r²SCAN with HSE06's shift run on Sb19Si12Se41Te28 glass (remark: a learned potential made the glass) finished: real part of the refractive index at 1550 nm = 3.161